Computed values

The (010) surface of Fe4Ni5 (Immm) (17.6 Å film) was studied in r2SCAN (remark: doubtful: a label or description may not fit the structure that was computed), where its surface energy equals 2.58 J/m2.
Within PBEsol+SOC, Cu3In4Mn (I4/mmm) is found to have a density of states within about 0.4 eV of the Fermi level of 0.327 states/eV per atom, a largest spin moment on one atom of 2.754 μB and a largest orbital moment on one atom, in size of 0.023 μB.
Within r2SCAN, the (101) surface of CsRh2As2 (I4/mmm) (11.5 Å film) is found to have a mean distance to the nearest neighbour of 2.640 Å, a distance between the film's outermost nuclei of 10.62 Å and a shortest distance between two atoms of 2.344 Å.
the AsRuSe(110) surface (P21/c) (8.2 Å film) was studied in LDA, where its ionization potential equals 5.18 eV.
Within HSE06, a neutral vacant Sr site (5-fold site) in FO3ScSr2 (P4/nmm) (28-atom cell) is found to have a net spin moment of the cell of 2 μB.
Within mBEEF, a (001)-oriented film of NiPd2 (about 12 Å thick ({110} on the underlying cubic axes)) is found to have a work function of 4.41 eV.
Cl replacing O (site 3 of 3) in Ag9Ge2IO8 (C2/m) (1 in 16) was studied in r2SCAN+D3(BJ)-ATM+SOC, where its density of states within about 0.4 eV of the Fermi level equals 0.054 states/eV per atom.
Within HISS+SOC, the (100) surface of Cs2CuAuBr6 (I4/mmm) (15.1 Å film) is found to have a calculated band gap of 2.01 eV.
A neutral vacant Cr site in CrN5Ti2Zr2 (I4/mmm) (50-atom cell) was studied in HSE06, where its density of states within about 0.4 eV of the Fermi level equals 0.245 states/eV per atom, its spin polarisation near the Fermi level equals -6.83 %, its net spin moment of the cell equals 11.15 μB and its largest spin moment on one atom equals 2.523 μB.
AuPd2Te6 (P-31m) was studied in r2SCAN, where its calculated band gap equals 0.00 eV.
Within r2SCAN, the AlMn(101) surface (I41/amd) (6.6 Å film) (remark: doubtful: it includes the strain energy of another functional's geometry) is found to have a surface energy of 2.15 J/m2.
Within r2SCAN, a neutral N-on-P antisite defect (site 2 of 2) in In3N2P (R3) (24-atom cell, from the pure elements) is found to have a formation energy of -0.04 eV.
Within r2SCAN+D3(BJ), Sb substituting for S (site 2 of 4) in In3Ga5Se4S4 (P1) (1 in 8) is found to have a substitution energy of 2.43 eV.
Within rVV10, a sheet of GeTiSe3 (R-3) (1 layer) (remark: doubtful: the cells may differ in a second way, such as a distortion that only some of them made, so their differences needn't come from the stated change) is found to have a cleavage energy of 0.41 J/m2.
C5Mo4SiW2 (P3m1) was studied in PBEsol, where its formation energy equals -0.18 eV/atom.
Within HSE06, the (010) surface of NbPtSi (Pnma) (5.7 Å film) is found to have a calculated band gap of 0.00 eV.
Ni replacing Au in AuBa2 (P-3m1) (1 in 9) was studied in HISS, where its density of states within about 0.4 eV of the Fermi level equals 0.721 states/eV per atom.
Sr replacing K (next to 4 F and 2 H) in FHK2 (P4/mmm) (1 in 16) was studied in MACE-MPA-0+D3(BJ) (machine-learned potential), where its substitution energy equals -0.14 eV.
A neutral Au vacancy (12-fold site) in Au5AgGa (P4/mmm) (28-atom cell, from the pure elements) was studied in PBEsol, where its formation energy equals 0.75 eV.
Within TASK, a neutral vacant Ga site (site 4 of 4) in Al3Ga4N8Sc (Cm) (32-atom cell) is found to have a net spin moment of the cell of 3 μB and a largest spin moment on one atom of 0.545 μB.
Within WC, the (001) surface of WPd4 (I4/m) (7.6 Å film) (remark: doubtful: it includes the strain energy of another functional's geometry) is found to have a surface energy of 2.52 J/m2.
the Cd3Zr(111) surface (Pm-3m) (12.5 Å film) was studied in r2SCAN, where its surface energy equals 1.17 J/m2.
the antiferroelectric CNNa(001) surface (9.7 Å film) was studied in MS1, where its calculated band gap equals 5.21 eV.
HfZrN (P2/m) was studied in PBEsol, where its density of states within about 0.4 eV of the Fermi level equals 0.713 states/eV per atom, its shear modulus (Hill average) equals 68.48 GPa, its Young's modulus (Hill average) equals 181.1 GPa, its energy of mixing from Hf2N and Zr2N in the P-3m1 structure equals -1.888 meV/atom, its Poisson's ratio (Hill average) equals 0.322 and its longitudinal speed of sound in a polycrystal equals 5.085 km/s.